Crystal & Case & Method & Remark & Result \\
\hline
gas-phase reaction Zn(nacnac)2 → Zn(nacnac) + nacnac & nacnac: N,N'-dimethyl-2,4-pentanediiminato & ωB97M-V//PBE0-D3(BJ) & not checked against measurements & DH_298 (bond dissociation enthalpy) 403.7 kJ/mol; reaction Gibbs free energy at 298 K and 1 bar 338 kJ/mol; reaction Gibbs free energy at 500 K and 1 bar 291 kJ/mol; reaction Gibbs free energy at 700 K and 1 bar 244 kJ/mol \\
gas-phase reaction Ag(hfac)(N2) → Ag(hfac) + N2 & hfac: hexafluoroacetylacetonato & CCSD(T)//PBE0-D3(BJ) & not checked against measurements & DH_298 (bond dissociation enthalpy) 38.1 kJ/mol \\
the gas-phase reaction GaCl2(acac) → GaCl2 + acac & acac: acetylacetonato & CCSD(T)//PBE0-D3(BJ) & not checked against measurements & DH_298 (bond dissociation enthalpy) 443.3 kJ/mol \\
the gas-phase reaction CoCl2 → CoCl + Cl & - & ωB97M-V//PBE0-D3(BJ) & - & DH_298 (bond dissociation enthalpy) 410.1 kJ/mol; reaction Gibbs free energy at 298 K and 1 bar 374 kJ/mol; reaction Gibbs free energy at 500 K and 1 bar 348 kJ/mol; reaction Gibbs free energy at 700 K and 1 bar 322 kJ/mol \\
gas-phase reaction InMe2(nPr) → InMe2 + nPr & - & ωB97M(2)//PBE0-D3(BJ) & not checked against measurements & DH_298 (bond dissociation enthalpy) 254.4 kJ/mol \\
the gas-phase reaction Ti(NMe2)4 → Ti(NMe2)3 + NMe2 & - & CCSD(T)//PBE0-D3(BJ) & not checked against measurements & DH_298 (bond dissociation enthalpy) 350.7 kJ/mol \\
gas-phase reaction GeMe3Br → GeMe3 + Br & - & ωB97M-V//PBE0-D3(BJ) & - & DH_298 (bond dissociation enthalpy) 367.9 kJ/mol; reaction Gibbs free energy at 298 K and 1 bar 327 kJ/mol; reaction Gibbs free energy at 500 K and 1 bar 299 kJ/mol; reaction Gibbs free energy at 700 K and 1 bar 272 kJ/mol \\
gas-phase reaction TaMe3 → TaMe2 + Me & - & ωB97M(2)//PBE0-D3(BJ) & a ground state's spin is unsure & DH_298 (bond dissociation enthalpy) 313.6 kJ/mol \\
gas-phase reaction InBr3(PMe3) → InBr3 + PMe3 & - & ωB97M-V//PBE0-D3(BJ) & this method missed its lab check & DH_298 (bond dissociation enthalpy) 134.0 kJ/mol; reaction Gibbs free energy at 298 K and 1 bar 88 kJ/mol; reaction Gibbs free energy at 500 K and 1 bar 54 kJ/mol; reaction Gibbs free energy at 700 K and 1 bar 20 kJ/mol \\
gas-phase reaction InH2(OMe) → InH2 + OMe & - & PBE0-D3(BJ) & not checked against measurements & DH_298 (bond dissociation enthalpy) 306.1 kJ/mol; ΔS of reaction at T = 298 K and p = 1 bar 150 J/(mol K) \\
gas-phase reaction NI3 → NI2 + I & - & PBE0-D3(BJ) & not checked against measurements & DH_298 (bond dissociation enthalpy) 85.2 kJ/mol; ΔS of reaction at T = 298 K and p = 1 bar 137 J/(mol K) \\
the gas-phase reaction Ge(NH2)2(NMe2)2 → Ge(NH2)(NMe2)2 + NH2 & - & r2SCAN-D4//PBE0-D3(BJ) & not checked against measurements & DH_298 (bond dissociation enthalpy) 325.1 kJ/mol \\